First-principles data

rhombohedral RbCO3 (R-3c) by DFT (LDA) (remark: doubtful: it includes the strain energy of another functional's geometry) -> E_form -1.55 eV/atom
trigonal ZrTi2Te6 (P-31m) by rev-vdW-DF2 -> E_form -0.88 eV/atom